First-principles data

Within HSE06 on r2SCAN geometries, an H atom (neighbours Zn at 1.79 Å (which has 4 O), Zn at 1.82 Å (4 O); nearest O at 2.42 and 2.57 Å) with the most spin in its sphere at interstitial H (charge 0; as H on metal; nearest metals Zn at 1.8 Å, Zn at 1.8 Å, Zn at 3.4 Å, Zn at 3.4 Å and Ga at 3.5 Å) in low-density amorphous InGaZnO4 (5.53 g/cm³) (remark: a learned potential made the glass; this form is never the stable one in HSE06) is found to have an isotropic ¹H hyperfine coupling of 1005 MHz, a principal ¹H hyperfine value (smallest in size) of 1003 MHz, a principal ¹H hyperfine value (middle in size) of 1004 MHz and a principal ¹H hyperfine value (largest in size) of 1007 MHz.